DFT results

Cu (Fm-3m), adsorbed atomic O on the (100) surface, unreconstructed, with the step along [011], on the vicinal (9 -1 1) surface with terraces 11.4 Å wide, one O per 7.6 Å of step, with O in the terrace's middle, bonded to 4 Cu of the terrace / GGA-PBEsol / Δz above the unrelaxed top layer of the terrace: 0.79 Å / d_min(O-Cu): 1.96 Å